{"compound": "hafnium oxide (HfO2)", "space_group": "Pca21, No. 29", "system": "C_O–Sc_Hf, charge +3, at a 3-fold site of O, C1 symmetry, local vibrational mode: the 2nd highest of 3, an asymmetric O-C-O stretch", "method": "r2SCAN meta-GGA", "remark": "its lab check passed, but had no case like this", "¹²C→¹³C isotope shift of the harmonic frequency for the defect's C atom [cm⁻¹]": -29.6, "change in harmonic vibrational frequency on ¹⁸O labelling of one ¹⁶O lying 1.33 Å from the C of the defect [cm⁻¹]": -16.2}
{"compound": "zinc-blende GaAs", "space_group": "F-43m", "system": "Ga on As's site next to interstitial Li, charge 0, Cs but nearly C3v symmetry, local vibrational mode: the 4th highest of 4, mostly of atoms other than the defect's Li", "method": "r2SCAN meta-GGA", "remark": "a nearby empty level may soften the modes too much; may lie within the host's longitudinal optical band", "Δω_harm (⁷Li → ⁶Li at the defect) [cm⁻¹]": 0.9}
{"compound": "zinc-blende aluminum arsenide", "space_group": "F-43m, No. 216", "system": "H_i–H_i, charge 0, nearly D2d symmetry, local vibrational mode: the 2nd highest of 3, mainly a rattling of the whole H2 molecule, 2-fold degenerate", "method": "r2SCAN meta-GGA", "harmonic isotopic wavenumber shift for H → D substitution at both H sites of the defect [cm⁻¹]": -200.9, "harmonic isotopic frequency ratio ω_H/ω_D (D substituted at both H sites of the defect)": 1.401}
{"compound": "wurtzite ZnO", "space_group": "P63mc", "system": "Mg on Zn's site next to Si on Zn's site, charge +2, Cs symmetry, local vibrational mode: the 6th highest of 9 found about its light atoms, mainly a stretch of O-Mg, in a phonon gap", "method": "r2SCAN meta-GGA", "remark": "its lab check passed, but had no case like this; further local modes may be missing", "²⁸Si→³⁰Si isotope shift of the harmonic frequency for the defect's Si atom [cm⁻¹]": -0.3, "²⁴Mg → ²⁶Mg isotope shift of the harmonic frequency (defect Mg atom substituted) [cm⁻¹]": -4.1}
{"compound": "rutile titanium dioxide", "system": "Ga_Ti–H_i, charge 0, C1 symmetry, local vibrational mode: the highest of 2, mainly a stretch of O-H", "method": "r2SCAN meta-GGA", "remark": "the perfect host has unstable modes in r2SCAN", "H→D isotope shift of the defect's harmonic vibrational frequency [cm⁻¹]": -964.2, "harmonic frequency ratio r = ω(H)/ω(D) for deuterium substitution of the defect's hydrogen": 1.375, "change in harmonic vibrational frequency on ¹⁸O labelling of one ¹⁶O lying 0.98 Å from the H of the defect [cm⁻¹]": -11.2}
{"compound": "cubic diamond (carbon)", "system": "S_C–S_C, charge 0, C2h but nearly D3d symmetry, local vibrational mode: the only one", "method": "r2SCAN meta-GGA", "isotope shift of the harmonic wavenumber (³⁴S in place of ³²S at both of the defect's S) [cm-1]": -10.4}
{"compound": "HfSiO4", "space_group": "I41/amd", "system": "B on Si's site next to a vacancy of O, charge +1, Cs symmetry, local vibrational mode: the 2nd highest of 3", "method": "r2SCAN meta-GGA", "remark": "its lab check passed, but had no case like this; may lie within the host's longitudinal optical band", "¹¹B→¹⁰B isotope shift of the harmonic frequency for the defect's B atom [cm⁻¹]": 34.9}
{"compound": "diamond cubic silicon", "space_group": "Fd-3m, No. 227", "system": "Sn_Si–C_i, charge -1, Cs symmetry, local vibrational mode: the 2nd highest of 4 found about its light atoms", "method": "r2SCAN meta-GGA", "remark": "the defect has a further local mode, which wasn't calculated", "¹²C→¹³C isotope shift of the harmonic frequency for the defect's C atom [cm⁻¹]": -25.1, "Δω_harm (²⁸Si→³⁰Si, one Si at 1.76 Å from defect C) [cm⁻¹]": -5.2}
{"compound": "cubic yttrium oxide", "space_group": "Ia-3, No. 206", "system": "Al_Y–Hf_Y, charge -1, C1 symmetry, local vibrational mode: the 2nd highest of 2 found about its light atoms, mainly a stretch of O-Al", "method": "r2SCAN meta-GGA", "remark": "its lab check passed, but had no case like this", "change in harmonic vibrational frequency on ¹⁸O labelling of one ¹⁶O lying 1.78 Å from the Al of the defect [cm⁻¹]": -22.8}
{"compound": "hexagonal gallium nitride", "system": "Sc_Ga–Si_Ga, charge +1, C1 symmetry, local vibrational mode: the 4th highest of 7, mainly a stretch of N-Si", "method": "r2SCAN meta-GGA", "remark": "may lie within the host's longitudinal optical band", "²⁸Si→³⁰Si isotope shift of the harmonic frequency for the defect's Si atom [cm⁻¹]": -4.6, "isotopic shift in harmonic frequency on replacing ¹⁴N with ¹⁵N at a site 1.79 Å from the defect's Si [cm⁻¹]": -11.7}
{"compound": "4H-silicon carbide", "space_group": "P63mc, No. 186", "system": "Cl_C–P_Si, 4H polytype, charge 0, Cs symmetry, local vibrational mode: the 2nd highest of 3, mostly of atoms other than the defect's P, in a phonon gap", "method": "r2SCAN meta-GGA", "remark": "its lab check passed, but had no case like this", "harmonic wavenumber shift on replacing ¹²C with ¹³C at a neighboring site 1.81 Å from the defect P atom [cm⁻¹]": -17.4}
{"compound": "wurtzite aluminum nitride", "space_group": "P63mc, No. 186", "system": "B_Al–Si_Al, charge -1, C1 symmetry, local vibrational mode: the 3rd highest of 4, mostly of atoms other than the defect's Si and B, in a phonon gap", "method": "r2SCAN meta-GGA", "remark": "its lab check passed, but had no case like this", "¹¹B→¹⁰B isotope shift of the harmonic frequency for the defect's B atom [cm⁻¹]": 0.8}
{"compound": "alpha-germanium", "system": "B_Ge–Si_Ge, at the measured lattice, charge -1, C3v symmetry, local vibrational mode: the 4th highest of 4", "method": "r2SCAN meta-GGA", "²⁸Si→³⁰Si isotope shift of the harmonic frequency for the defect's Si atom [cm⁻¹]": -6.1, "¹¹B→¹⁰B isotope shift of the harmonic frequency for the defect's B atom [cm⁻¹]": 1.4}
{"compound": "ZB indium phosphide", "system": "Si_In–V_P, charge +1, Cs symmetry, local vibrational mode: the 2nd highest of 5", "method": "r2SCAN meta-GGA", "²⁸Si→³⁰Si isotope shift of the harmonic frequency for the defect's Si atom [cm⁻¹]": -8.1}
{"compound": "zinc-blende gallium phosphide", "system": "N_P–V_P, charge +1, C1 symmetry, local vibrational mode: the highest of 3, mainly a stretch of Ga-N", "method": "r2SCAN meta-GGA", "harmonic ¹⁴N → ¹⁵N isotope shift for the defect N atom [cm⁻¹]": -16.8}
{"compound": "A-type lanthanum oxide", "system": "F_O–Si_La, charge 0, at a 4-fold site of O, C1 but nearly Cs symmetry, local vibrational mode: the highest of 2", "method": "r2SCAN meta-GGA", "remark": "its lab check passed, but had no case like this", "²⁸Si→³⁰Si isotope shift of the harmonic frequency for the defect's Si atom [cm⁻¹]": -6.2}